When As2PS6 (space group P-31m) is calculated with PET-MAD-S 1.6 (machine-learned potential) (remark: doubtful: it includes the strain energy of another functional's geometry), the formation energy referenced to the P-3m1 phases of AsS2 and PS2 is -32.11 meV atom⁻¹.